crystal; system; theory; remark; result
interstitial-type H defect near the boundary of non-crystalline HfO₂ on non-crystalline In₃GaZn₂O₈; on the a-HfO₂ side, 0.1 Å from interface 2, bonds: 1 O at charge +1, 1 Hf and 1 In at charge -1; r2SCAN; "one site in one model; a metastable level in HSE06; its depth differs with its charge; the same calculation in HSE06 missed its lab check"; (0/-1) charge transition level above the VBM of amorphous In₃GaZn₂O₈ 0.52 eV
oxygen vacancy near the a-Al₂O₃/a-In₃GaZn₂O₈ interface; 0.4 angstroms inside the Al₂O₃ (amorphous) from interface 2; HSE06; "one site in one model; one charge is only metastable; a nearby site is lower; a lower state of another sort isn't counted; includes a wider rearrangement of the stack; a lower structure may be missing; this method missed its lab check"; "(+2/+1) charge transition level above the VBM of amorphous In₃GaZn₂O₈ 3.37 eV; (+2/0) charge transition level above the VBM of amorphous In₃GaZn₂O₈ 2.69 eV"